First-principles data

SnSiGe2 in P-4m2, neutral Sn-on-Ge antisite, 32-atom cell / r2SCAN / mean outward shift of the defect site's first shell of neighbours 0.131 Å / largest shift of a host atom 0.135 Å
Al6AsP5 in P31m / SevenNet-l3i5 (machine-learned potential) / shear modulus (Hill average) 39.23 GPa / Young's modulus (Hill average) 101.6 GPa / highest zone-centre vibration of the computed cell 410.6 cm⁻¹ / energy of mixing from AlP and AlAs in the P63mc structure -0.814 meV/atom
MoWS$_2$Se$_2$ in P3m1, neutral vacant Se site (site 4 of 4), pure-element reservoirs, 36-atom supercell / PBE+D3(BJ) / defect formation energy 2.86 eV
ZrHfS$_3$Te in P3m1, Ta at the Hf position, site fraction 1/4 / vdW-DF (remark: doubtful: it includes the strain energy of another functional's geometry) / substitution energy 2.48 eV